DFT results

An I_Se center (next to 3 Cu and 1 Ti) in Cu6 Ge1 Se8 Ti1 [I-4m2, #119] (1 out of 16) was studied in DFT-PBEsol, where its density of states within about 0.4 eV of the Fermi level equals 0.460 states/eV per atom. Within hybrid DFT (HSE06), the (110) surface of TiRu2Ge [Fm-3m] (10.6 Å film) is found to have a density of states within about 0.2 eV of the Fermi level of 0.260 states/eV per atom. a Co1 Ni2 Pd1(11-20) slab [R3m, #160] (5.1 Å slab) was studied in hybrid DFT (HSE06) (remark: doubtful: the run may have ended in a false, metastable or unconverged electronic or spin state), where its work function equals 4.30 eV. a F6 Sr1 Te1(100) slab [C2/m, #12] (4.5 Å slab) was studied in TASK, where its ionization energy equals 6.54 eV. Within DFT-PBEsol, BeCuAgCl4 [I-4] is found to have a formation energy of -0.88 eV per atom. Within PET-OMat-S (machine-learned potential), an Al1 Mn1 Pt1 Rh1(110) slab [F-43m, #216] (4.3 Å slab) is found to have a surface energy of 1.59 J/m². Within r2SCAN+rVV10+SOC, the (110) surface of Zr5Zn [P4/mmm] (4.5 Å film) (remark: doubtful: it includes the strain energy of another functional's geometry) is found to have a surface energy of 1.69 J/m². Within DFT-PBEsol, a neutral Gd vacancy in GdH2O2Cl [P21/m] (24-atom cell) is found to have a net spin moment of the cell of 22 μB and a largest spin moment on one atom of 6.869 μB. Within DFT (LDA), an As1 Ba1 Ca1 Cd1 P1(110) slab [Cmc21, #36] (12.7 Å slab) is found to have an electron affinity of 2.43 eV. Within rSCAN, an As1 B4 P3(11-20) slab [P3m1, #156] (8.1 Å slab) is found to have an electron affinity of 4.57 eV. PtAu3 [R-3m] was studied in DFT (r2SCAN), where its density of states within about 0.2 eV of the Fermi level equals 0.355 states/eV per atom and its mean Fermi velocity equals 9.522 10⁵ m/s. The (110) surface of Mg2ZnN2 [I4/mmm] (11.1 Å film) was studied in DFT-PBEsol, where its electron affinity equals 3.51 eV. a cubic UNi2Sn(110) slab (9.0 Å slab) was studied in DFT (r2SCAN) (remark: doubtful: it includes the strain energy of another functional's geometry), where its surface energy equals 0.95 J/m². A Te_S center in ordered Hg0.5Zn0.5C2N2S2 [P1, #1] (1 out of 8) was studied in DFT (r2SCAN), where its substitution energy equals 0.71 eV. Within r2SCAN+D4, a neutral Vac_Bi center in Bi1 Cl6 Cu2 K1 [R-3, #148] (40-atom host supercell, chemical potentials taken from the elemental phases) (remark: doubtful: it includes the strain energy of another functional's geometry) is found to have a formation energy of 1.74 eV. Fe13 Ge3 [Pm-3m, #221] was studied in PBEsol+DMFT, where its largest lasting moment of a d shell in the paramagnet equals 2.422 μB and its largest instantaneous moment of a d shell equals 2.653 μB. The (11-20) surface of InGa2B2P5 [R3m] (7.3 Å film) was studied in r2SCAN+D3(BJ)-ATM, where its electron affinity equals 4.39 eV. an Ag4 Au1(10-11) slab [R-3m, #166] (9.9 Å slab) was studied in DFT (r2SCAN), where its work function equals 4.32 eV. Within r2SCAN+rVV10, K substituting for Sr (7-fold site) in Sr4HgPb2 [R-3m] (1 in 16) is found to have a substitution energy of 1.39 eV. Within PBEsol+D3, Ba1 Bi1 O4 Sb1 [C2/m, #12] is found to have a hole mass (harmonic mean over directions) of 1.300 m_e. A Cs_Ba center in Ba2 La1 Pd4 Sn3 [C222, #21] (1 out of 6) was studied in MACE-MPA-0 (machine-learned potential), where its substitution energy equals 1.69 eV. Within SevenNet-0 (machine-learned potential), Ag1 Ba1 Pd1 Zn2 [F222, #22] (remark: doubtful) is found to have a bulk modulus of 45 GPa. Within DFT-PBEsol, a Sc_Ta center in C4 Si1 Ta1 Ti6 [P-6m2, #187] (1 out of 4) is found to have a substitution energy of -0.07 eV. Be1 Hg3 S4 [Amm2, #38] was studied in DFT (r2SCAN), where its density equals 6.735 g/cm³, its mean distance to the nearest neighbour equals 2.343 Å, its lattice constant a equals 3.962 Å, its lattice constant b equals 8.024 Å, its lattice constant c equals 11.46 Å and its mean distance from S to its 4 nearest neighbours equals 2.468 Å.